Computed values

AlB7As8 (space group Imm2, no. 44)
functional: r2SCAN+rVV10
me*: 0.33 mₑ

CsPb2I5 (space group I4/mcm)
functional: DFT (PBE)
remark: doubtful
me*: 0.36 mₑ

Bi2VAsO8 (space group I-4, no. 82), +1.6% isotropic strain within the (110) plane
functional: DFT (PBE)
remark: doubtful
me*: 2.44 mₑ

Pb2HfSnO6 (space group P4mm, no. 99), lattice parameters set to Pb2TiSnO6 values
functional: DFT (PBEsol)
me*: 0.31 mₑ

K2S3 (space group Cmc21)
functional: DFT (PBEsol)
me*: 0.56 mₑ

InAlN2 (space group P3m1), +1.5% biaxial strain in the (0001) plane, other dimensions held
functional: revPBE
me*: 0.13 mₑ

orthorhombic ZnGeN2, +3% isotropic strain within the (001) plane
functional: DFT (LDA)
me*: 0.17 mₑ

baddeleyite-type TiO2 (space group P21/c)
functional: DFT (PBE)
me*: 1.85 mₑ
lab value: TiO2 (anatase, I41/amd): electron mass 1 m_e (single crystal)

TaNbV2O10 (space group Pm, no. 6)
functional: DFT (r2SCAN)
me*: 0.83 mₑ

Ca2BiTaO6 (space group Pmm2, no. 25)
functional: DFT (PBEsol)
me*: 2.37 mₑ

MgO (space group Fm-3m, no. 225), at a pressure of 3 GPa
functional: TPSS
me*: 0.36 mₑ

hexagonal perovskite CsMgCl3, ε_[0001] = +0.75%, uniaxial
functional: DFT (PBEsol)
me*: 0.38 mₑ

In2GeSiO7 (space group Cm, no. 8), +3% isotropic strain within the (001) plane
functional: DFT (PBEsol)
me*: 0.29 mₑ

Sc3InN4 (space group P2_1/m, no. 11), uniaxially strained by +1.5% along [100], zero transverse strain
functional: DFT (r2SCAN)
me*: 0.45 mₑ

SrPbTi2O6 (space group Pmm2, no. 25)
functional: DFT (PBE)
remark: doubtful
me*: 0.67 mₑ

WMoSe2Te2 (space group P-6m2, no. 187)
functional: revPBE
me*: 0.65 mₑ